Compound & Case & Theory & Remark & Initial-state energy E_IS referenced to the isolated neutral passivated dangling bond and H2S(g) [eV] & ΔE_TS relative to a lone neutral passivated DB and H2S gas [eV] \\
\hline
a Si dangling bond (backed by three O) near the interface of SiO2 on the polar faces of 4H-SiC & 4.6 Å into the amorphous SiO2 from interface 1, the Si face, (0001), of 4H-SiC against SiO2, total charge 0, reaction: Si-H + H2S → Si-SH + H2 & RPBE & one path at one site in one model; an end point may not be fully relaxed; not checked against measurements & 1.15 & 2.83 \\